DFT results

Within r2SCAN on HSE06 geometries, a N atom occupying an O lattice site neighboring a N atom occupying an O lattice site (NO–NO) in corundum (Al₂O₃) (charge +2, spin 1, about C1 symmetry, nucleus: Al with 5 O at 1.84 to 1.97 Å and 1 N at 2.05 Å, 2.05 Å from the atom with the most spin) is found to have a ²⁷Al nuclear quadrupole coupling constant (NQCC) of 4.09 MHz and an atomic spin population (Voronoi partitioning) of 0.032 electrons.

An Al vacancy defect neighboring a N vacancy defect (VAl–VN) in wurtzite AlN (P6₃mc) (charge +3, spin 3/2, about Cs symmetry, nucleus: Al with 4 N at 1.87 to 1.89 Å, 1.89 Å from the atom with the most spin, mean of 2 alike, the lower in isotropic coupling's size of 2 such) was studied in PBEsol on HSE06 geometries (remark: a state with opposed spins is lower; the ground state is unsure), where its ²⁷Al nuclear quadrupole coupling constant (NQCC) equals 2.96 MHz and its atomic spin population (Voronoi partitioning) equals 0.002 electrons.